Calculated properties

compound; space group; case; theory; calculated widest gap near the Fermi level [eV]; calculated gap between filled and empty levels [eV]
Pb8Se5Sn2Te5; P1; substitutional Cl on the Te site (site 2 of 5), 1-in-10 replacement; HSE06; 0.412; 0.000